DFT results

## rhombohedral CuInSSe (R3m), V_S^{0}, 28-atom host supercell, chemical potentials taken from the elemental phases
DFT (PBE) results
defect formation enthalpy ΔH_f: 0.95 eV

## AgGaO2 (P3m1), (11-20) surface, 6.3 Å film
DFT (PBE) results
conduction band minimum below the vacuum level: 5.26 eV

## hexagonal NaNbSeS (P-6m2)
DFT (LDA) results
remark: without LO-TO splitting
ω_max(Γ): 414 cm^-1

## TiMoSe4 (P-6m2), As substituting for Se (next to 3 Mo), 1 in 16
PBE+D3(BJ) results
lattice parameter along the a axis: 3.367 Å
c: 12.31 Å
doped-site bond distance d_avg, averaged over the 3 nearest neighbours: 2.545 Å
ΔV/V (per-atom volumes): -0.657 %

## cubic SrSi2 (001) surface, thickness t = 8.1 Å
DFT (PBE) results
electron work function: 3.20 eV

## rhombohedral SnBiSbTe4 (R3m), ultrathin sheet, thickness 1 layer
r2SCAN+rVV10 results
average electron effective mass: 0.13 m0

## monoclinic tantalum molybdenum selenide (TaMoSe4) (Cm)
PBE+D3(BJ) results
lattice parameter along the a axis: 12.55 Å
b-axis length: 3.358 Å
c: 5.830 Å
theoretical density: 8.107 g/cc
mean distance to the closest neighbouring atom: 2.552 Å
interaxial angle β in the conventional cell: 98.89 °

## ordered Mg0.5Zn0.5O, film, in (010) orientation,, t_film ≈ 11 Å, surface ∥ parent {10-10}_hex
optB88-vdW results
conduction band minimum below the vacuum level: 3.70 eV

## cubic FeGe2TaO6 (Fm-3m)
DFT (r2SCAN) results
net magnetization: 0.25 μB per atom

## pyrite-type PtSb2, Sb_Pt^{0}, supercell of 48 atoms
DFT (PBE) results
near-Fermi-level density of states (DOS, window half-width ≈ 0.4 eV): 0.248 states/eV per atom

## Nb2W2S5Se3 (P3m1), P substituting for S (site 1 of 5), 1 in 15
PET-MAD-S 1.6 (machine-learned potential) results
remark: doubtful: it includes the strain energy of another functional's geometry
energy of substitution: 1.68 eV

## orthorhombic chromium tantalum oxide (CrTaO4) (Pmn2_1), (100) slab, thickness t = 9.1 Å
hybrid DFT (HSE06) results
largest single-site spin moment (m_max): 2.383 μB

## orthorhombic ordered Hf0.5Ti0.5VO4 (Cmm2), v_V^{0} (site 1 of 2), 24-atom host supercell, chemical potentials taken from the elemental phases
DFT (PBEsol) results
defect formation enthalpy ΔH_f: 7.09 eV

## Pd2TeSe3 (Pc), neutral Se-on-Te antisite, 24-atom cell
DFT (PBE) results
near-Fermi-level density of states (DOS, window half-width ≈ 0.4 eV): 0.589 states/eV per atom

## zinc-blende InSb (110) surface (F-43m), thickness t = 6.8 Å
hybrid DFT (HSE06) results
conduction band minimum below the vacuum level: 4.30 eV
experiment: electron affinity = 4.59 eV (single crystal, (110) face, photoelectric threshold minus gap)

## rhombohedral scandium aluminum indium oxide (ScAl2InO6) (R3)
DFT (PBEsol) results
remark: doubtful
harmonic average of the effective mass of holes over crystal directions: 1.705 m0